DFT results

InGaZnO4 with an amorphous structure, O atom (bonded to 1 Ga and 2 Zn; 3.16 Å from the defect) at an O vacancy holding one H (charge -1; as H on metal; the missing O was bonded to 1 Ga and 2 Zn; nearest metals Ga at 1.8 Å, Zn at 2.1 Å, In at 2.5 Å, Zn at 3.0 Å and Zn at 3.4 Å); r2SCAN meta-GGA (remark: such values missed their lab check; a learned potential made the glass; metals trap two of the electrons, and in HSE06 such forms are almost never as stable as charge +1; includes a lasting rearrangement of the glass); ¹⁷O NMR quadrupolar coupling parameter C_Q 5.26 MHz; electric-field-gradient (EFG) asymmetry η 0.43